Calculated properties

Task: estimate the r2SCAN+rVV10 result for the etch step (*Si)3Si• + ClF3(g) → (*Si)3SiF + ClF2(g) (the dangling bond taking F from ClF3) on Si(111), with one H on each top Si atom (1.15 nm² cell) (remark: not checked against measurements; a structure isn't fully relaxed; other bonds change too).
Answer: energy of the separated products relative to the separated reactants -3.73 eV

Q: What does ωB97M-V//r2SCAN+rVV10 give for the reaction O-Si(OEt)3* → O-SiH(OEt)2* + MeCH=O (β-hydride elimination; following O-H* + Si(OEt)4 → O-Si(OEt)3* + EtOH; the grafted Si is bonded to one O of the surface) on SiO2(101) surface (α-cristobalite) bearing 4.9 OH/nm² as single silanols (1.63 nm² cell) (remark: not checked against measurements)?
A: The ΔE_rxn (separated products) is 2.33 eV, the ΔE_r to the adsorbed product state, prior to desorption is 1.90 eV and the desorption energy of the gas-phase product is 0.44 eV.

Q: What does RPBE//rev-vdW-DF2 give for the reaction NH* + O* → OH* + N* on Al/Ru-terminated RuAl(110) (remark: not checked against measurements)?
A: The reaction energy for separately adsorbed reactants and products is 0.36 eV.

Task: estimate the r2SCAN+rVV10//rev-vdW-DF2 result for the reaction HCO* → CH* + O* on Sc/Si-terminated ScSi(010) (axes c < a < b) (remark: not checked against measurements).
Answer: reaction energy for separately adsorbed reactants and products -0.95 eV